Calculated properties

According to PBEsol on HSE06 geometries, a regular Si-Si bond with added 2 F (charge 0; 1.3 Å into the Si from the interface; nearest its centre are Si at 1.1 Å, F at 1.2 Å and O at 1.9 Å) in a stack of SiO$_{2}$/Si(001) structure after nitridation (remark: atoms' shifts narrowly missed their lab check; one small model of the interface) has a defect-induced Si 2p BE shift in the initial-state approximation (one atom, 3.1 Å from the defect center) of -0.04 eV, a defect-induced Si 2p BE shift in the initial-state approximation (one atom, 3.4 Å from the defect center) of 0.09 eV, a defect-induced N 1s BE shift in the initial-state approximation (one atom, 3.7 Å from the defect center) of -0.01 eV, a mean defect-induced chemical shift of the silicon 2p binding energy (initial state, 2 atoms, lower-valued of 2 environments at 3.8 Å from the defect centre) of 0.01 eV, an initial-state Si 2p core-level shift (CLS) in binding energy due to the defect for a single atom at 3.8 Å from its centre (higher in value of 2 inequivalent sites there) of 0.10 eV and a defect-induced Si 2p BE shift in the initial-state approximation (one atom, 4.2 Å from the defect center) of -0.10 eV.